Simulation summary

Within N12-SX, the (100) surface of MgCd4S5 [I-4m2] (6.2 Å film) is found to have a VBM depth below vacuum of 6.30 eV.
Arsenic incorporated on the gallium sublattice in corundum-type gallium(III) oxide (1 in 16) was studied in HSE06, where its lattice constant a equals 5.010 angstrom, its c-axis lattice parameter equals 13.52 angstrom, its average distance from the dopant site to its 6 nearest neighbors equals 2.115 angstrom and its volume change per atom equals 1.795 %.
A (001) slab of AlLaGe2 [No. 63] (4.7 Å film) was studied in BEEF-vdW (remark: doubtful), where its average DOS within approximately ±0.2 eV of the Fermi level equals 0.431 states/eV per atom.
Within r2SCAN, germanium incorporated on the carbon sublattice in Si5C [No. 115] (1 in 8) is found to have a substitution energy E_sub of -0.46 eV.
A neutral hafnium vacancy defect in V2TaHfGe2 [No. 99] (24-atom cell) was studied in r2SCAN+SOC, where its average DOS within approximately ±0.4 eV of the Fermi level equals 0.500 states/eV per atom.
ordered Ba0.5Sr2.5Ti2O7 [No. 65] was studied in SevenNet-0 (machine-learned potential), where its transverse sound velocity v_t of the polycrystalline aggregate equals 3.550 km/s and its Debye characteristic temperature from elastic data equals 495.6 K.
Within GAM, a (100) slab of AlCuCa [No. 62] (3.5 Å film) (remark: doubtful) is found to have an average DOS within approximately ±0.2 eV of the Fermi level of 0.689 states/eV per atom.
Within r2SCAN, Hf4C2AsS [No. 187] is found to have a volume per atom of 15.3 Å³ per atom.
Within r2SCAN+SOC, a neutral tellurium vacancy defect in BiBa4TeO [No. 63] (28-atom cell) is found to have an average DOS within approximately ±0.4 eV of the Fermi level of 0.696 states/eV per atom.
Iodine incorporated on the tellurium sublattice (next to 3 Pb and 3 Sn) in SnPb3Te4 [No. 166] (1 in 16) was studied in r2SCAN, where its substitution energy E_sub equals 0.40 eV.
Within HSE12, Sn2Lu [No. 63] is found to have an average DOS within approximately ±0.2 eV of the Fermi level of 0.324 states/eV per atom.
Hydrogen incorporated on the oxygen sublattice (1-fold site) in silver(I) arsenate [No. 161] (1 in 16) was studied in LDA (remark: doubtful: it includes the strain energy of another functional's geometry), where its substitution energy E_sub equals 2.67 eV.
A (001) slab of TiRbSe2 [No. 15] (8.3 Å film) was studied in GAM, where its VBM depth below vacuum equals 4.01 eV.
AgZnVO4 [I-4] was studied in PET-OMat-S (machine-learned potential), where its single-crystal elastic constant C44 equals 20.01 GPa, its Hill-averaged Poisson ratio equals 0.371, its polycrystalline P-wave velocity equals 4.238 km/s, its transverse sound velocity v_t of the polycrystalline aggregate equals 1.921 km/s and its Debye characteristic temperature from elastic data equals 255.8 K.
A (001) slab of CdTl2GeS4 [No. 121] (9.7 Å film) was studied in SevenNet-l3i5 (machine-learned potential), where its surface formation energy equals 0.55 J/m².
Within PET-MAD-S 1.6 (machine-learned potential), a neutral iridium vacancy defect in Al3IrMg2 [No. 166] (24-atom cell, from the pure elements) is found to have a formation energy of 2.98 eV.
Within PBEsol, the (010) surface of Al2Si2O7 [P21/c] (4.7 Å film) is found to have a VBM depth below vacuum of 7.42 eV.
A (001) slab of CuCaP2 [No. 63] (12.8 Å film) was studied in r2SCAN, where its geometric slab thickness excluding atomic radii equals 10.80 angstrom.
A neutral rhodium vacancy defect (5-fold site) in Rh6ZrGe4 [No. 187] (33-atom cell) was studied in PBEsol, where its average DOS within approximately ±0.4 eV of the Fermi level equals 0.462 states/eV per atom.
Au2NiSb6 [No. 162] was studied in PET-OMat-S (machine-learned potential), where its formation energy per atom equals -0.06 eV/atom.
Within PBEsol, a neutral copper vacancy defect in A-site-ordered perovskite Mn4Cu3CaO12 (40-atom cell) (remark: doubtful: the moment doesn't fit the electron count, so bands are partly filled on this k-mesh) is found to have an average DOS within approximately ±0.4 eV of the Fermi level of 0.411 states/eV per atom, a spin polarization ratio near the Fermi energy of 31.88 %, a net spin magnetisation per cell of 19.71 μB and a largest on-site spin moment of 2.239 μB.
Within TASK, Sn3SiGe4C8 [Fmm2] is found to have a computed band-gap energy of 2.07 eV.
Tungsten incorporated on the niobium sublattice in NbZr3C2N2 [No. 187] (1 in 4) was studied in MS0, where its average DOS within approximately ±0.4 eV of the Fermi level equals 0.298 states/eV per atom.
Within optB86b-vdW, a neutral antimony vacancy defect (site 3 of 8) in ordered In0.875Al0.125Sb [No. 1] (32-atom cell, from the pure elements) (remark: doubtful: it includes the strain energy of another functional's geometry) is found to have a formation energy of 1.73 eV.